DFT results

r2SCAN+rVV10 run on KPbCl3 [Cmcm] finished: potassium 3p occupation number per atom = 6.0, DOS-weighted average of E − E_VBM over occupied K 3p states = -12.05 eV, lead 6s occupation number per atom = 2.0, DOS-weighted average of E − E_VBM over occupied Pb 6s states = -5.99 eV, lead 6p occupation number per atom = 1.3, chlorine 3p occupation number per atom = 5.6
r²SCAN run on SrPtGa₂ [Cmcm] finished: platinum 5d occupation number per atom = 9.1, centre of gravity of the occupied Pt 5d states with respect to the Fermi energy = -3.51 eV, gallium 4s occupation number per atom = 1.3, centre of gravity of the occupied Ga 4s states with respect to the Fermi energy = -6.42 eV, gallium 4p occupation number per atom = 2.3, centre of gravity of the occupied Ga 4p states with respect to the Fermi energy = -2.71 eV
r²SCAN run on Ni2Sb3Te [Pm] finished: tellurium 5s occupation number per atom = 1.9, centre of gravity of the occupied Te 5s states with respect to the Fermi energy = -12.13 eV, tellurium 5p occupation number per atom = 4.2, centre of gravity of the occupied Te 5p states with respect to the Fermi energy = -3.98 eV
r2SCAN+U run on Rb3CdNp2O9 [P3m1] finished: rubidium 4p occupation number per atom = 5.9, DOS-weighted average of E − E_VBM over occupied Rb 4p states = -8.76 eV, cadmium 4d occupation number per atom = 9.9, DOS-weighted average of E − E_VBM over occupied Cd 4d states = -6.49 eV, neptunium 6d occupation number per atom = 1.7, DOS-weighted average of E − E_VBM over occupied Np 6d states = -3.11 eV
r²SCAN run on Y₃PdAu₂In₃ [P6̄2m] finished: yttrium 4d occupation number per atom = 2.1, centre of gravity of the occupied Y 4d states with respect to the Fermi energy = -2.41 eV, palladium 4d occupation number per atom = 9.3, centre of gravity of the occupied Pd 4d states with respect to the Fermi energy = -3.35 eV, gold 5d occupation number per atom = 9.5, centre of gravity of the occupied Au 5d states with respect to the Fermi energy = -5.16 eV
r²SCAN run on ordered Hf₀.₅Ti₀.₅GeO₄ [I4̄m2] finished: hafnium 5d occupation number per atom = 1.6, DOS-weighted average of E − E_VBM over occupied Hf 5d states = -3.13 eV, titanium 3d occupation number per atom = 1.9, DOS-weighted average of E − E_VBM over occupied Ti 3d states = -2.89 eV, germanium 4s occupation number per atom = 0.5, DOS-weighted average of E − E_VBM over occupied Ge 4s states = -6.79 eV
r²SCAN run on LaCu₂Zn₅ [Immm] finished: lanthanum 5d occupation number per atom = 2.8, centre of gravity of the occupied La 5d states with respect to the Fermi energy = -2.03 eV, lanthanum 4f occupation number per atom = 0.2, centre of gravity of the occupied La 4f states with respect to the Fermi energy = -1.58 eV, copper 3d occupation number per atom = 9.8, centre of gravity of the occupied Cu 3d states with respect to the Fermi energy = -3.32 eV
r2SCAN+U run on Mg₂TaVO₆ [P2₁/m] finished: tantalum 5d occupation number per atom = 2.4, DOS-weighted average of E − E_VBM over occupied Ta 5d states = -5.92 eV, vanadium 3d occupation number per atom = 3.1, DOS-weighted average of E − E_VBM over occupied V 3d states = -2.23 eV, oxygen 2p occupation number per atom = 5.1, DOS-weighted average of E − E_VBM over occupied O 2p states = -4.25 eV
r²SCAN run on Cu2Sb-type MnFeAs finished: manganese 3d occupation number per atom = 5.6, centre of gravity of the occupied Mn 3d states with respect to the Fermi energy = -3.52 eV, iron 3d occupation number per atom = 6.8, centre of gravity of the occupied Fe 3d states with respect to the Fermi energy = -3.07 eV, arsenic 4s occupation number per atom = 1.7, centre of gravity of the occupied As 4s states with respect to the Fermi energy = -12.55 eV
r²SCAN run on HfZrAl2 [Amm2] finished: hafnium 5d occupation number per atom = 3.1, centre of gravity of the occupied Hf 5d states with respect to the Fermi energy = -1.59 eV, zirconium 4d occupation number per atom = 3.1, centre of gravity of the occupied Zr 4d states with respect to the Fermi energy = -1.51 eV, aluminum 3p occupation number per atom = 2.3, centre of gravity of the occupied Al 3p states with respect to the Fermi energy = -2.66 eV
r2SCAN+rVV10 run on In(SeH)Se [Cc] finished: indium 5s occupation number per atom = 1.0, DOS-weighted average of E − E_VBM over occupied In 5s states = -6.13 eV, indium 5p occupation number per atom = 1.6, hydrogen 1s occupation number per atom = 0.6, DOS-weighted average of E − E_VBM over occupied H 1s states = -4.54 eV, selenium 4p occupation number per atom = 4.5
r²SCAN run on LaNi₃PtB [P6/mmm] finished: platinum 5d occupation number per atom = 9.0, centre of gravity of the occupied Pt 5d states with respect to the Fermi energy = -3.17 eV, boron 2p occupation number per atom = 2.7, centre of gravity of the occupied B 2p states with respect to the Fermi energy = -4.30 eV